When Tl₆Cd₂BiSb (No. 6) is calculated with SevenNet-0 (machine-learned potential) (remark: doubtful: it relaxed to a cell whose proportions differ from the given one's by over 8%), the average volume per atom is 30.4 Å3/atom.
We ran GGA-PBEsol on ordered Sc₂LiAl₁.₅Ga₀.₅ (No. 38) and found that its average volume per atom is 19.5 Å3/atom.